Formula  Case  Functional  Remark  Shortest distance from the molecule's S to the surface's H [Å]  Net Bader charge of the adsorbed molecule [e]
amorphous SiO2 surface with an OH density of 4.1 nm⁻²  1-octanethiol adsorbed, 2.90 nm² cell  r²SCAN+rVV10  one patch of a glass that a learned potential made; the slab has a lower form  2.22  0.09